Task: estimate the TASK result for Co2N (space group No. 58) (remark: doubtful: the average over energy may be far from the value at the Fermi level itself, and can even change the other way).
Answer: electronic DOS in a window of about ±0.2 eV centered on the Fermi energy 0.822 states/eV per atom